Calculated properties

TaWSi$_4$ (C2/m), neutral vacancy on the Ta sublattice, 36-atom supercell, elemental reference states by HSE06 (remark: doubtful: it includes the strain energy of another functional's geometry) → formation energy 4.74 eV
Si$_7$C(1 0 0) surface (I$\bar{4}$2m), thickness t = 5.2 Å by r2SCAN+rVV10 → calculated band gap 0.22 eV
Np$_2$Ni$_2$In (P4/mbm) by LDA (VWN) (remark: not the ground state) → density of states within about 0.2 eV of the Fermi level 3.276 states/eV per atom, spin polarisation near the Fermi level 77.61 %, largest spin moment on one atom 3.182 μB
Ca2PtPdSn4 (Amm2), Ag substituting for Pd, 1 in 4 by SevenNet-l3i5 (machine-learned potential) (remark: doubtful: it relaxed to a cell whose proportions differ from the given one's by over 8%) → substitution energy 1.18 eV
Pt$_5$Ni$_3$ (P4/mmm) by LDA (VWN) → density of states within about 0.4 eV of the Fermi level 1.597 states/eV per atom, spin polarisation near the Fermi level -22.51 %, largest spin moment on one atom 0.603 μB
GaAl$_3$P$_2$As$_2$ (Amm2) by MS-PBEl → volume 22.0 Å³/atom
Al4Si2SeS (I-4) by LDA → bulk modulus 68 GPa
HoOH (F-43m), (110) surface, 9.2 Å film by GGA-PBEsol → distance between the film's outermost nuclei 7.768 Å, shortest distance between two atoms 2.130 Å
Hf$_2$FeIr (Fm$\bar{3}$m) by PBEsol+DMFT → largest lasting moment of a d shell in the paramagnet 1.011 μB, largest instantaneous moment of a d shell 1.885 μB
Sn$_4$S$_5$SeTe$_2$ (Pm), substitutional Sb impurity at the S site (site 3 of 5), 1 of 10 replaced by r2SCAN+D3(BJ) → lattice constant a 6.565 Å, lattice constant b 3.794 Å, lattice constant c 12.65 Å, mean distance from the doped site to its 3 nearest neighbours 2.841 Å, change in volume per atom 2.352 %
ScRuNiSi2 (I-4m2), neutral Ru vacancy, 25-atom cell by HSE06 → density of states within about 0.4 eV of the Fermi level 0.328 states/eV per atom
sodium thiophosphate (Pmn2$_1$) by HSE06 → formation energy -0.94 eV/atom
MgHg$_2$SSe$_2$(1 0 0) surface (Cmc2$_1$), thickness t = 12.7 Å by HSE06 → calculated band gap 2.01 eV
InAlO3 (R3), neutral Al vacancy (site 1 of 2), 40-atom cell by GGA-PBEsol → net spin moment of the cell 3 μB, largest spin moment on one atom 0.280 μB
Al$_4$NP$_3$ (Amm2), substitutional Zn impurity at the Al site (next to 4 P), 1 of 24 replaced by SOGGA (remark: doubtful: it includes the strain energy of another functional's geometry) → substitution energy 1.34 eV
K2B2S7 (P-1), Sr substituting for K, 1 in 8 by r2SCAN+D4 → net spin moment of the cell 1 μB, largest spin moment on one atom 0.247 μB
TaAl$_2$ (Pnma), substitutional Mn impurity at the Ta site, 1 of 8 replaced by r²SCAN → substitution energy 0.44 eV
PtCu$_3$ (Pm$\bar{3}$m), substitutional Sn impurity at the Pt site, 1 of 8 replaced by AM05 (remark: doubtful: it includes the strain energy of another functional's geometry) → substitution energy 0.18 eV
ordered In$_{0.5}$Ga$_{0.5}$S (I4/mcm) by optB88-vdW → volume 23.6 Å³/atom
ordered Ge$_{1.5}$Si$_{2.5}$C$_3$ (Cm) by HSE06 → density of states within about 0.4 eV of the Fermi level 0.097 states/eV per atom
CaMg$_2$Cu$_4$ (I4/mmm), neutral vacancy on the Cu sublattice, 28-atom simulation cell by AM05 → density of states within about 0.4 eV of the Fermi level 0.391 states/eV per atom
VNbO4 (Cmm2), (100) surface, 6.6 Å film by r²SCAN → work function 4.87 eV
SrRuOsO$_6$(11$\bar{2}$0) surface (P312), thickness t = 10.5 Å by mBEEF (remark: doubtful) → electron affinity 4.76 eV
ordered Si$_{0.5}$Ge$_{0.5}$ (Pmma) by r²SCAN → calculated widest gap near the Fermi level 0.561 eV, calculated gap between filled and empty levels 0.561 eV; vs experiment: Si0.5Ge0.5 (alloy, amorphous): optical gap = 1.45 eV (film, hydrogenated a-Si,Ge:H, about 50 at.% Ge, glow discharge, Tauc plot)
Cs$_2$NiBr$_5$ (I4mm) by r²SCAN → net magnetic moment 0.12 μB/atom
Mg2Pd4AuBi (R-3m), neutral Au vacancy, 32-atom cell by vdW-DF-cx → density of states within about 0.4 eV of the Fermi level 0.400 states/eV per atom
ScAuSn, thin film exposing the (10$\bar{1}$0) face, ca. 8 Å thick, in the ordered crystal's own setting, outermost Au sites occupied by Cu by GGA-PBEsol → density of states within about 0.2 eV of the Fermi level 0.630 states/eV per atom
SrPbCuO$_3$ (C2/c) by vdW-DF-cx (remark: doubtful: it includes the strain energy of another functional's geometry) → energy of mixing from Sr2CuO3 and Pb2CuO3 in the Immm structure -17.99 meV/atom
SiCl2 (Pnma), P substituting for Si, 1 in 8 by HSE06+D3(BJ) (remark: doubtful) → calculated widest gap near the Fermi level 1.747 eV, net spin moment of the cell 0.000 μB, largest spin moment on one atom 0.000 μB
YScN$_2$ (C2/m) by GGA-PBEsol → shear modulus (Hill average) 139.5 GPa, Young's modulus (Hill average) 335.3 GPa, Poisson's ratio (Hill average) 0.202, longitudinal speed of sound in a polycrystal 8.418 km/s, transverse speed of sound in a polycrystal 5.145 km/s, elastic Debye temperature 723.9 K
ordered Sc$_2$Te$_{0.5}$Se$_{0.5}$ (Cmcm) by PET-OMat-S (machine-learned potential) → volume 21.4 Å³/atom
W2VSnS8 (Cm), Mo substituting for W (site 1 of 2), 1 in 4 by PBEsol+DMFT → largest lasting moment of a d shell in the paramagnet 0.386 μB, largest instantaneous moment of a d shell 1.853 μB